At the HSE12 level, AlGaSeSTe (Cc) shows a lowest photon energy hν with α ≥ 10 μm⁻¹ of 3.756 eV, an optical reflectance for 589 nm light of 18.15 %, a n(589 nm) of 2.485, an absorption index k at 589 nm of 0.000, a n(193 nm) of 2.750 and an absorption index k at 193 nm of 1.846.
According to hybrid DFT (HSE06), Li4SiGeS6 (Cm) has a lowest photon energy hν with α ≥ 10 μm⁻¹ of 4.462 eV, an optical reflectance for 589 nm light of 15.03 %, a n(589 nm) of 2.267, an absorption index k at 589 nm of 0.000, a n(193 nm) of 2.731 and an absorption index k at 193 nm of 1.419.
According to DFT (LDA), CaAu2SiS4 (I222) has a lowest photon energy hν with α ≥ 10 μm⁻¹ of 2.713 eV, an optical reflectance for 589 nm light of 26.33 %, a n(589 nm) of 3.101, an absorption index k at 589 nm of 0.143, a n(193 nm) of 2.059 and an absorption index k at 193 nm of 1.714.
As measured, GeS2 (amorphous) has a refractive index of 2.1635 (at 532 nm). At the TPSS level, GeS2 (P4_2/nmc) shows a lowest photon energy hν with α ≥ 10 μm⁻¹ of 3.594 eV, an optical reflectance for 589 nm light of 22.77 %, a n(589 nm) of 2.823 and a n(193 nm) of 2.078.